Calculations on a (001)-oriented SrRuO3/P4mm-PbTiO3/SrRuO3 heterostructure with SrO-terminated electrodes under short-circuit boundary conditions (17 cation planes thick, ending in TiO2, cubic perovskite SrRuO3 strained to fit the film, abrupt single-domain model, with Hf in place of all the outermost cations at its top interface) with RPBE on r²SCAN+rVV10 geometries (remark: not checked against measurements; sensitive to spin; a band edge is near the Fermi level in r2SCAN+rVV10, so carriers may spill into the film; carriers spilled into the film in r2SCAN+rVV10, so barriers and fields reflect a pinned band edge, not the interface; such voltages were far off in lab checks, mostly with the wrong sign) yield a built-in voltage (Φ_Bn,top − Φ_Bn,bottom)/q at D = 0 of -0.16 V. Calculations on a shorted capacitor of wurtzite Al0.67Sc0.33N (0001) between Pt(111) electrodes (8 cation planes thick, ordered alloy with zigzag chains of the rarer cation, fcc Pt strained to fit the film, abrupt single-domain model, with Si in place of all the outermost cations at its top interface) with RPBE on r²SCAN+rVV10 geometries (remark: not checked against measurements; an electrode reconstructed; such voltages were far off in lab checks, mostly with the wrong sign) yield a built-in voltage (Φ_Bn,top − Φ_Bn,bottom)/q at D = 0 of 0.17 V. Calculations on a short-circuited W(110)/Hf0.5Zr0.5O2(001)/W(110) capacitor with a polar Pca2_1 film (8 cation planes thick, ordered alloy, bcc W strained to fit the film, abrupt single-domain model, polarization counted from cubic fluorite, with 1/2 O removed and 1/2 F added for each outermost cation at its top interface) with r²SCAN+rVV10 (remark: not checked against measurements; such voltages were far off in lab checks, mostly with the wrong sign) yield a built-in voltage (Φ_Bn,top − Φ_Bn,bottom)/q at D = 0 of -0.18 V. Calculations on a short-circuited Ru(0001)/Hf0.5Zr0.5O2(111)/Ru(0001) capacitor with a polar Pca2_1 film (6 cation planes thick, ordered alloy, hcp Ru strained to fit the film, abrupt single-domain model, polarization counted from cubic fluorite, with 1 O removed for each outermost cation at its top interface) with TASK on r²SCAN+rVV10 geometries (remark: not checked against measurements; such voltages were far off in lab checks, mostly with the wrong sign) yield a built-in voltage (Φ_Bn,top − Φ_Bn,bottom)/q at D = 0 of -0.44 V. Calculations on a short-circuited Mo(110)/Hf0.5Zr0.5O2(001)/Mo(110) capacitor with a polar Pca2_1 film (8 cation planes thick, ordered alloy, bcc Mo strained to fit the film, abrupt single-domain model, polarization counted from cubic fluorite, with 1 O removed for each outermost cation at its top interface) with PBEsol on r²SCAN+rVV10 geometries (remark: not checked against measurements; such voltages were far off in lab checks, mostly with the wrong sign) yield a built-in voltage (Φ_Bn,top − Φ_Bn,bottom)/q at D = 0 of -0.57 V. Calculations on a shorted capacitor of wurtzite Al0.67Sc0.33N (0001) on Pt(111) and under Al(111) (8 cation planes thick, ordered alloy with zigzag chains of the rarer cation, fcc Pt and fcc Al strained to fit the film, abrupt single-domain model) with RPBE on r²SCAN+rVV10 geometries (remark: not checked against measurements; an electrode reconstructed; such voltages were far off in lab checks, mostly with the wrong sign) yield a built-in voltage (Φ_Bn,top − Φ_Bn,bottom)/q at D = 0 of -0.85 V. With RPBE on r²SCAN+rVV10 geometries, we obtain for a tetragonal P4mm KNbO3(001) ferroelectric capacitor with Al(001) electrodes under short-circuit boundary conditions (16 cation planes thick, ending in NbO2 below and KO above, fcc Al strained to fit the film, abrupt single-domain model) (remark: not checked against measurements; an electrode reconstructed; sensitive to the k-mesh; carriers spilled into the film in r2SCAN+rVV10, so barriers and fields reflect a pinned band edge, not the interface; such voltages were far off in lab checks, mostly with the wrong sign) a built-in voltage (Φ_Bn,top − Φ_Bn,bottom)/q at D = 0 of 0.23 V. Calculations on a shorted capacitor of polar (Pca21) Hf0.5Zr0.5O2 (001) between Ti-ended TiN(111) electrodes (8 cation planes thick, ordered alloy, rock-salt TiN strained to fit the film, abrupt single-domain model, polarization counted from cubic fluorite, with 1/2 N added for each outermost cation at its top interface) with RPBE on r²SCAN+rVV10 geometries (remark: not checked against measurements; a band edge is near the Fermi level in r2SCAN+rVV10, so carriers may spill into the film; such voltages were far off in lab checks, mostly with the wrong sign) yield a built-in voltage (Φ_Bn,top − Φ_Bn,bottom)/q at D = 0 of 0.08 V. Calculations on the Al(111)/wz-Al0.67Sc0.33N(0001)/Al(111) heterostructure under short-circuit conditions (8 cation planes thick, ordered alloy with zigzag chains of the rarer cation, fcc Al strained to fit the film, abrupt single-domain model, with 1 N added for each outermost cation at its top interface) with PBEsol on r²SCAN+rVV10 geometries (remark: not checked against measurements; an electrode reconstructed; a band edge is near the Fermi level in r2SCAN+rVV10, so carriers may spill into the film; such voltages were far off in lab checks, mostly with the wrong sign) yield a built-in voltage (Φ_Bn,top − Φ_Bn,bottom)/q at D = 0 of -0.09 V. With r²SCAN+rVV10, we obtain for a slab of Pca2_1 Hf0.5Zr0.5O2(001) in contact on both sides with the Si face of short-circuited CoSi2(001) electrodes (8 cation planes thick, ordered alloy, fluorite-type CoSi2 strained to fit the film, abrupt single-domain model, polarization counted from cubic fluorite, with 1 O removed for each outermost cation at its top interface) (remark: not checked against measurements; the electrode is strained by up to 5.1%; such voltages were far off in lab checks, mostly with the wrong sign) a built-in voltage (Φ_Bn,top − Φ_Bn,bottom)/q at D = 0 of -0.51 V. With PBEsol on r²SCAN+rVV10 geometries, we obtain for a tetragonal P4mm PbTiO3(001) ferroelectric capacitor with Pt(001) electrodes under short-circuit boundary conditions (17 cation planes thick, ending in TiO2, fcc Pt strained to fit the film, abrupt single-domain model, with Sn in place of all the outermost cations at its top interface) (remark: not checked against measurements; carriers spilled into the film in r2SCAN+rVV10, so barriers and fields reflect a pinned band edge, not the interface; such voltages were far off in lab checks, mostly with the wrong sign) a built-in voltage (Φ_Bn,top − Φ_Bn,bottom)/q at D = 0 of 0.68 V. Calculations on a shorted capacitor of tetragonal (P4mm) PbTiO3 (001) between TiN(001) electrodes (16 cation planes thick, ending in TiO2 below and PbO above, rock-salt TiN strained to fit the film, abrupt single-domain model) with r²SCAN+rVV10 (remark: not checked against measurements; the electrode is strained by up to 8.1%; sensitive to the k-mesh; carriers spilled into the film in r2SCAN+rVV10, so barriers and fields reflect a pinned band edge, not the interface; such voltages were far off in lab checks, mostly with the wrong sign) yield a built-in voltage (Φ_Bn,top − Φ_Bn,bottom)/q at D = 0 of 0.02 V. With TASK on r²SCAN+rVV10 geometries, we obtain for a tetragonal P4mm BaTiO3(001) ferroelectric capacitor with Ir(001) electrodes under short-circuit boundary conditions (16 cation planes thick, ending in TiO2 below and BaO above, fcc Ir strained to fit the film, abrupt single-domain model) (remark: not checked against measurements; carriers spilled into the film in r2SCAN+rVV10, so barriers and fields reflect a pinned band edge, not the interface; such voltages were far off in lab checks, mostly with the wrong sign) a built-in voltage (Φ_Bn,top − Φ_Bn,bottom)/q at D = 0 of 0.35 V. Calculations on a shorted capacitor of tetragonal (P4mm) KNbO3 (001) between TiC(001) electrodes (16 cation planes thick, ending in NbO2 below and KO above, rock-salt TiC strained to fit the film, abrupt single-domain model) with LDA on r²SCAN+rVV10 geometries (remark: not checked against measurements; the electrode is strained by up to 8.1%; sensitive to the k-mesh; carriers spilled into the film in r2SCAN+rVV10, so barriers and fields reflect a pinned band edge, not the interface; such voltages were far off in lab checks, mostly with the wrong sign) yield a built-in voltage (Φ_Bn,top − Φ_Bn,bottom)/q at D = 0 of 0.12 V. With TASK on r²SCAN+rVV10 geometries, we obtain for a shorted capacitor of tetragonal (P4mm) PbTiO3 (001) between Rh-ended RhAl(001) electrodes (16 cation planes thick, ending in TiO2 below and PbO above, CsCl-type RhAl strained to fit the film, abrupt single-domain model) (remark: not checked against measurements; the electrode is strained by up to 7.8%; carriers spilled into the film in r2SCAN+rVV10, so barriers and fields reflect a pinned band edge, not the interface; such voltages were far off in lab checks, mostly with the wrong sign) a built-in voltage (Φ_Bn,top − Φ_Bn,bottom)/q at D = 0 of 0.56 V. With TASK on r²SCAN+rVV10 geometries, we obtain for a tetragonal P4mm PbTiO3(001) ferroelectric capacitor with Pd(001) electrodes under short-circuit boundary conditions (16 cation planes thick, ending in TiO2 below and PbO above, fcc Pd strained to fit the film, abrupt single-domain model) (remark: not checked against measurements; carriers spilled into the film in r2SCAN+rVV10, so barriers and fields reflect a pinned band edge, not the interface; such voltages were far off in lab checks, mostly with the wrong sign) a built-in voltage (Φ_Bn,top − Φ_Bn,bottom)/q at D = 0 of 0.81 V. With TASK on r²SCAN+rVV10 geometries, we obtain for a shorted capacitor of wurtzite Al0.67Sc0.33N (0001) on Ti-ended TiN(111) and under Al(111) (8 cation planes thick, ordered alloy with zigzag chains of the rarer cation, rock-salt TiN and fcc Al strained to fit the film, abrupt single-domain model) (remark: not checked against measurements; the bottom electrode is strained by up to 5.6%; an electrode reconstructed; such voltages were far off in lab checks, mostly with the wrong sign) a built-in voltage (Φ_Bn,top − Φ_Bn,bottom)/q at D = 0 of -0.03 V. With r²SCAN+rVV10, we obtain for the Mo(110)/wz-Al0.67Sc0.33N(0001)/Mo(110) heterostructure under short-circuit conditions (8 cation planes thick, ordered alloy with zigzag chains of the rarer cation, bcc Mo strained to fit the film, abrupt single-domain model, with 1 N added for each outermost cation at its top interface) (remark: not checked against measurements; an electrode reconstructed; such voltages were far off in lab checks, mostly with the wrong sign) a built-in voltage (Φ_Bn,top − Φ_Bn,bottom)/q at D = 0 of 0.87 V. With r²SCAN+rVV10, we obtain for a shorted capacitor of wurtzite Al0.67Sc0.33N (0001) on Pt(111) and under Ti-ended TiN(111) (8 cation planes thick, ordered alloy with zigzag chains of the rarer cation, fcc Pt and rock-salt TiN strained to fit the film, abrupt single-domain model) (remark: not checked against measurements; the top electrode is strained by up to 5.6%; such voltages were far off in lab checks, mostly with the wrong sign) a built-in voltage (Φ_Bn,top − Φ_Bn,bottom)/q at D = 0 of -0.80 V. Calculations on a wurtzite Al0.67Sc0.33N(0001) film sandwiched between Ti-terminated TiN(111) electrodes under short-circuit conditions (8 cation planes thick, ordered alloy with zigzag chains of the rarer cation, rock-salt TiN strained to fit the film, abrupt single-domain model, with 2/3 N added for each outermost cation at its top interface) with r²SCAN+rVV10 (remark: not checked against measurements; the electrode is strained by up to 5.6%; an electrode reconstructed; such voltages were far off in lab checks, mostly with the wrong sign) yield a built-in voltage (Φ_Bn,top − Φ_Bn,bottom)/q at D = 0 of 0.63 V. With PBEsol on r²SCAN+rVV10 geometries, we obtain for a shorted capacitor of polar (Pca21) Hf0.5Zr0.5O2 (001) on Ti-ended TiN(111) and under W(110) (8 cation planes thick, ordered alloy, rock-salt TiN and bcc W strained to fit the film, abrupt single-domain model, polarization counted from cubic fluorite) (remark: not checked against measurements; such voltages were far off in lab checks, mostly with the wrong sign) a built-in voltage (Φ_Bn,top − Φ_Bn,bottom)/q at D = 0 of 0.70 V.